Computed values

According to r²SCAN + Landauer transport, N segregated to the Σ17 (530)[001] symmetrical tilt grain boundary in body-centered cubic Mo (interstitial, 3.46 solute atoms per nm²) (remark: this method missed its lab check on pure metals' clean boundaries; may not be converged) has a solute contribution to the specific grain boundary resistance of 0.112 fΩ m², a resistance–area product (RA) of 0.973 fΩ m², an electron reflection coefficient R (mean) of 53.8 % and a ballistic Landauer conductance per unit area of 0.5536 ×10¹⁵ S/m².
At the r²SCAN + Landauer transport level, P-decorated Σ5 (210)[001] symmetric tilt GB in face-centred cubic Cu (substituting for Cu, 7.0 solute atoms per nm²) (remark: this method missed its lab check on pure metals' clean boundaries; the solute changed the boundary's structure; may not be converged) shows a solute contribution to the specific grain boundary resistance of 0.681 fΩ m², a resistance–area product (RA) of 0.822 fΩ m², an electron reflection coefficient R (mean) of 48.8 % and a ballistic Landauer conductance per unit area of 0.5934 ×10¹⁵ S/m².
According to LAK + Landauer transport, P impurity at the hcp Ru (10-11)[1-210] symmetric tilt GB (substituting for Ru, 2.53 solute atoms per nm²) (remark: the same calculation in r2SCAN missed its lab check on pure metals' clean boundaries; may not be converged) has a solute contribution to the specific grain boundary resistance of 0.251 fΩ m², a resistance–area product (RA) of 0.539 fΩ m², an electron reflection coefficient R (mean) of 46.7 % and a ballistic Landauer conductance per unit area of 0.8664 ×10¹⁵ S/m².
According to r²SCAN + Landauer transport, NiAl (CsCl structure) Σ3 (111)[1-10] STGB containing Si substituted for Ni (7.04 solute atoms per nm²) (remark: this method missed its lab check on pure metals' clean boundaries; may not be converged) has a solute contribution to the specific grain boundary resistance of 1.03 fΩ m², a resistance–area product (RA) of 1.73 fΩ m², an electron reflection coefficient R (mean) of 65.1 % and a ballistic Landauer conductance per unit area of 0.3768 ×10¹⁵ S/m².